When an O atom (of a hydroxyl; neighbours Ga at 1.87 Å (which has 4 O), In at 2.14 Å (6 O); H at 1.022 Å; 1.02 Å from the defect) at interstitial H (charge +1; as a hydroxyl; nearest metals Ga at 2.3 Å, Zn at 2.5 Å, Zn at 2.7 Å, In at 2.8 Å and In at 3.5 Å) in InGaZnO<sub>4</sub> quenched into the amorphous state at 270 K ps⁻¹ is calculated with r2SCAN with a full core hole (remark: such values missed their lab check; a learned potential made the glass; includes a lasting rearrangement of the glass), the oxygen K-edge absorption threshold shift ΔE relative to the same atom in the absence of the defect is 1.50 eV and the centre-of-gravity shift of the O K-edge absorption spectrum with respect to the same atom in the defect-free cell is 1.16 eV.
We ran r2SCAN+rVV10 on the etch step (*O)SiF3 + CHF3(g) → *OCHF2 + SiF4(g) (CHF3 breaking the last Si-O back bond; once the site has reacted with 1 HF) on SiO<sub>2</sub>(0001) (α-quartz, 9.7 geminal SiOH/nm²) (simulation box with 1.44 nm² in-plane area) and found that its zero-point vibrational energy (ZPVE) correction to the reaction energy, with reactants and products at infinite separation is 0.00 eV.